DFT results

beta-Sn; DFT-LDA; density of states N(E) averaged over approximately E_F ± 0.2 eV: 0.461 states/eV per atom; Fermi-surface average of v_F: 13.06 10⁵ m/s; energy difference ΔE relative to the diamond-type (A4) structure: -18.08 meV/atom